* Al$_{6}$RhBa (P4/mmm, No. 123), Si$_{\mathrm{Al}}$ center (next to 5 Al), 1 out of 24: r²SCAN+SOC density of electronic states g(E) within roughly 0.4 eV on either side of the Fermi level 0.341 states/eV per atom
* (11$\bar{2}$0)-oriented ScKSe$_{2}$ surface (R$\bar{3}$m, No. 166), slab thickness = 7.9 Å: r²SCAN+rVV10 CBM depth below vacuum 2.7 eV
* In$_{3}$Au$_{8}$ (C2/m, No. 12), neutral H$_{\mathrm{i}}$ center, 33-atom simulation cell, In-rich chemical potentials: r²SCAN E$_{form}$ 0.9 eV
* (111)-oriented Al$_{2}$Sc$_{6}$O surface (Fm$\bar{3}$m, No. 225), slab thickness = 20.2 Å: optPBE-vdW workfunction 4.0 eV